Calculated properties

According to r²SCAN + spin-orbit coupling + Boltzmann transport with a constant mean free path, orthorhombic Ge2PtY in Immm (r2SCAN structure, axes a < b < c) (remark: the same calculation in r2SCAN missed its lab check; so anisotropic that a polycrystal's value can lie far from the mean) has an apparent carrier density from the size of the mean Hall coefficient at 295 K of 1.26 ×10²² cm⁻³ and a Hall mobility at 295 K per nm of mean free path of 1.78 cm²/(V s).